First-principles data

Compound & Symmetry & System & Functional & Result \\
\hline
Mg2HgAs2 & Ibca & - & hybrid DFT (HSE06) & computed E$_{gap}$ 0.63 eV \\
orthorhombic silver gallium telluride Ag$_{7}$Ga$_{6}$Te$_{13}$ & C222$_{1}$ & - & DFT (r2SCAN) & shear modulus G 16 GPa; E 42 GPa \\
hexagonal Pd-In-Al compound Pd$_{2}$InAl & P6$_{3}$/mmc & - & DFT (r2SCAN) & volume per atom 16.9 Å3/atom \\
monoclinic copper titanium oxide Cu$_{2}$Ti$_{5}$O$_{12}$ & P2$_{1}$/c & - & r2SCAN+U+rVV10 & bulk elastic modulus 209 GPa \\
monoclinic Lu$_{2}$MgAl$_{4}$HfO$_{12}$ & Pm & - & hybrid DFT (HSE06) & magnetization M 0.00 μB/atom \\
trigonal Co-Pt compound Co$_{2}$Pt$_{9}$ & P$\bar{3}$m1 & - & DFT (r2SCAN) & volumetric mass density 19.26 g/cm3; energy relative to competing phases 58 meV/atom; energy of cohesion 5.56 eV atom⁻¹; density of states at the Fermi level 1.19 per eV per atom \\
monoclinic platinum silicide Pt$_{5}$Si$_{4}$(011) surface & P2$_{1}$/m & - & DFT (r2SCAN) & vacuum work function 5.00 eV \\
tetragonal rhodium copper zinc antimonide RhCuZn$_{2}$Sb$_{2}$(102) surface & I$\bar{4}$2d & - & r2SCAN+rVV10 & surface formation energy 1.09 J/m^2 \\
monoclinic strontium tin selenide SrSnSe$_{2}$(31$\bar{1}$) surface & C2/m & - & r2SCAN+rVV10 & E$_{vac}$ − E$_{VBM}$ 4.19 eV \\
tetragonal actinium selenide Ac$_{2}$Se$_{3}$ & I$\bar{4}$2d & - & hybrid DFT (HSE06) & volumetric mass density 7.44 g/cm3; energy relative to competing phases -101 meV/atom \\
Ti5Si3Te & P21/c & - & DFT (r2SCAN) & volumetric mass density 5.10 g/cm3; energy relative to competing phases 27 meV/atom; energy of cohesion 5.21 eV atom⁻¹; density of states at the Fermi level 0.57 per eV per atom \\
NdPt3Be2 & P6/mmm & - & DFT (r2SCAN) & bulk elastic modulus 173 GPa \\
trigonal Mg-Zn-Al compound Mg$_{4}$Zn$_{7}$Al$_{10}$ & P$\bar{3}$ & - & DFT (r2SCAN) & magnetization M 0.00 μB/atom \\
tetragonal BeGa$_{2}$GeAs$_{4}$ & I$\bar{4}$2m & - & G0W0@r2SCAN (with r2SCAN's spin-orbit coupling added) & computed min. direct gap (G0W0, incl. SOC) 1.77 eV; computed minimum direct gap minus fundamental gap from G0W0 with spin-orbit coupling 0.31 eV \\
monoclinic lead tin fluoride PbSnF$_{8}$ & C2/m & - & hybrid DFT (HSE06) & computed E$_{gap}$ 4.12 eV \\
tetragonal magnesium copper silicide MgCu$_{2}$Si$_{2}$(112) surface & I4/mmm & - & DFT (r2SCAN) & vacuum work function 4.67 eV \\
tetragonal Na$_{2}$Ti$_{2}$Ge$_{2}$O & I4/mmm & face: (0 0 1) & DFT (r2SCAN) & average surface energy of the equilibrium crystal shape 0.57 J/m^2; area fraction of the dominant facet family in the Wulff shape 55 %; equilibrium crystal shape (ECS) flatness 2.93; elongation of the crystal's equilibrium form 1; degree of sphericity of the equilibrium crystal habit 0.77; E$_{f}$ of a 5 nm nanoparticle -0.933 eV atom⁻¹ \\
AuFe3MnN4(0001) surface & R3m & slab: large & RPBE & adsorption energy of COOH calculated with the RPBE functional -0.31 eV; adsorption energy of HCOO calculated with the RPBE functional -0.26 eV; COOH adsorption energy minus HCOO adsorption energy using the RPBE functional -0.04 eV \\
Sn2Te5 & C2/m & - & r2SCAN+rVV10 & lowest antisite pair formation energy 0.75 eV \\
rhombohedral silver aluminum vanadium oxide AgAl$_{3}$V$_{2}$O$_{10}$ & R$\bar{3}$m & - & hybrid DFT (HSE06) & computed E$_{gap}$ 4.35 eV \\
NdSiC6 & P6/mmm & (0001) surface & r2SCAN+rVV10 & vacuum work function 3.27 eV \\
monoclinic sodium tantalum tungsten selenide Na$_{5}$TaWSe$_{8}$ & C2 & - & r2SCAN+rVV10 & E$_{f}$ -0.96 eV atom⁻¹ \\
HfW2C3 & P63/mmc & - & DFT (r2SCAN) & E$_{f}$ -0.44 eV atom⁻¹ \\
monoclinic Zr-W-Mo-Re compound Zr$_{4}$W$_{3}$Mo$_{3}$Re$_{2}$(201) surface & C2/m & - & DFT (r2SCAN) & surface formation energy 3.09 J/m^2 \\